La2GaAl2Sn (P-6m2), P-6m2 order with 25% unlike pairs | PET-MAD-S 1.6 (machine-learned potential) | volume 25.6 Å3/atom
NaCaLaBr<sub>6</sub> (P3) | PET-MAD-S 1.6 (machine-learned potential) | lowest optical-branch frequency at the BZ center (negative for an imaginary mode) 50.93 cm⁻¹
Sr<sub>2</sub>LaInTe<sub>4</sub> (P2/m) | PET-OMat-S (machine-learned potential) | bulk modulus B 31 GPa
Ca<sub>4</sub>P<sub>2</sub>BrI (R-3m) | DFT-PBEsol (remark: without LO-TO splitting) | maximum zone-center phonon frequency (no LO-TO splitting) 309 cm⁻¹
IrP (Pnma) | DFT-r2SCAN | heat of formation -0.44 eV/atom
wurtzite MnTe (P6<sub>3</sub>mc), +2% biaxial strain in the (10-10) plane, other dimensions held | DFT-PBEsol (remark: not the ground state) | net spin moment 2.48 μB per atom
RbLiGeF<sub>6</sub> (P312) | DFT-r2SCAN | volume 15.3 Å3/atom
MnN (I4/mmm), -2% biaxial strain in the (100) plane | DFT-HSE06 | calculated band-gap energy 0.00 eV
Bi (Pnma), started as P21/m | PET-OMAD-S (machine-learned potential) | ΔE (vs. Pnma phase) 0.00 meV atom⁻¹
Ga<sub>4</sub>AlN<sub>2</sub>As<sub>3</sub> (Imm2) | DFT-r2SCAN | heat of formation -0.39 eV/atom
Hg<sub>2</sub>Cd<sub>3</sub>S<sub>3</sub>Te<sub>2</sub> (R3m) | DFT-r2SCAN | calculated density 6.176 g/cc | mean distance to the closest neighbouring atom 2.605 Å | a-axis lattice constant 4.354 Å | c 53.54 Å | average of the 4 shortest interatomic distances from the Hg site 2.700 Å
V<sub>4</sub>TiC<sub>5</sub> (R-3m), -1% biaxial strain in the (0001) plane | DFT-r2SCAN | volume 9.0 Å3/atom
Ga<sub>7</sub>As<sub>3</sub>Sb<sub>4</sub> (R3) | PET-MAD-S 1.6 (machine-learned potential) (remark: without LO-TO splitting) | maximum zone-center phonon frequency (no LO-TO splitting) 249 cm⁻¹
Cr2P2O7 (C2/m) | DFT-PBEsol | maximum local spin moment 3.632 μB
Au<sub>3</sub>Ag<sub>4</sub>Zn<sub>2</sub>In<sub>3</sub> (P3m1) | SevenNet-l3i5 (machine-learned potential) | heat of formation 0.01 eV/atom
Sr4SeTe3 (Cmmm), -2.4% uniaxial strain along [100] | PET-MAD-S 1.6 (machine-learned potential) | volume 35.3 Å3/atom
AgPt7 (R-3m) | DFT-r2SCAN | volume 15.5 Å3/atom
SrSnO<sub>3</sub> (Imma), +3.6% uniaxial strain along [010] | PBEsol+D3(BJ) | average electron effective mass 0.35 m0
Zr<sub>2</sub>TiSn<sub>2</sub>Se<sub>10</sub> (P3m1) | MVS | orientationally averaged effective hole mass (harmonic average) 0.224 m0
Hg3Be2Te5 (R-3m) | DFT-r2SCAN (remark: doubtful: the k-mesh, or the interpolation on it, may be too coarse) | average DOS within approximately ±0.2 eV of the Fermi level 0.526 states/eV per atom
V<sub>2</sub>WFe (Fm-3m) | DFT-PBEsol | bulk modulus B 256 GPa
FeCo<sub>3</sub>Si<sub>2</sub> (C2/m), at 10 GPa | HSE12s | net spin moment 1.17 μB per atom
LuInSn<sub>2</sub> (P4/nmm), +4.5% shear strain between [110] and [001] | DFT-HSE06 | average DOS within approximately ±0.2 eV of the Fermi level 0.395 states/eV per atom | strain-induced change in total energy 4.309 meV atom⁻¹ | σ<sub>shear</sub> 1.036 GPa
KLiCrO<sub>4</sub> (I-4), +2% biaxial strain in the (001) plane, other dimensions held | r2SCAN+rVV10 | average electron effective mass 4.18 m0
GaBiN (R-3m) | r2SCAN+rVV10 | volume 18.8 Å3/atom
TaZrAl<sub>4</sub> (F-43m) | SCAN | average DOS within approximately ±0.2 eV of the Fermi level 0.417 states/eV per atom
Zr<sub>2</sub>NbB<sub>6</sub> (R-3m), on the lattice of NbW2B6 | DFT-PBEsol | average DOS within approximately ±0.2 eV of the Fermi level 0.199 states/eV per atom
Ba<sub>2</sub>SrV<sub>2</sub>O<sub>8</sub> (R-3m) | DFT-HSE06 | calculated direct band gap 5.636 eV | orientationally averaged effective hole mass (harmonic average) 2.452 m0
HfTaC2 (R-3m), -1% biaxial strain in the (10-10) plane | DFT-PBEsol | average DOS within approximately ±0.2 eV of the Fermi level 0.274 states/eV per atom | ⟨v<sub>F</sub>⟩ 7.445 10⁵ m/s | strain-induced change in total energy 4.770 meV atom⁻¹ | avg. in-plane stress (+ = tension) -6.690 GPa
Al (R-3m) | DFT-PBEsol | average DOS within approximately ±0.4 eV of the Fermi level 0.250 states/eV per atom
Cd<sub>2</sub>Hg<sub>4</sub>S<sub>3</sub>Se<sub>3</sub> (P3m1), +3.6% biaxial strain in the (0001) plane | DFT-PBEsol | volume 28.0 Å3/atom
MgIr<sub>2</sub>Ga<sub>2</sub> (P4/mbm) | MACE-MPA-0 (machine-learned potential) (remark: without LO-TO splitting) | maximum zone-center phonon frequency (no LO-TO splitting) 245 cm⁻¹